[PBE+D3(BJ)] HfTiS2Se2 in #8: formation enthalpy = -1.37 eV per atom
[GGA-PBE] Hf2Zr2CN3 in #65: formation enthalpy = -1.60 eV per atom
[r2SCAN meta-GGA] Ba5Ta2Nb2O15 in #164: formation enthalpy = -3.27 eV per atom
[LAK] Hf5CP4 in #87 (remark: doubtful: it includes the strain energy of another functional's geometry): formation enthalpy = -1.17 eV per atom
[r2SCAN meta-GGA] HfVO4 in P21/c (remark: doubtful: it includes the strain energy of another functional's geometry): formation enthalpy = -3.11 eV per atom
[r2SCAN meta-GGA] Zr2TaC2N in I4/mmm: formation enthalpy = -1.14 eV per atom
[revPBE] Ta2NbVO10 in Pm (remark: doubtful: it includes the strain energy of another functional's geometry): formation enthalpy = -2.43 eV per atom
[PET-OMat-S (machine-learned potential)] TaAl in #65 (remark: doubtful: it relaxed to a cell whose proportions differ from the given one's by over 8%): formation enthalpy = -0.23 eV per atom [experiment: TaAl (phase not stated): formation enthalpy -19.2 kcal/mol (298 K)]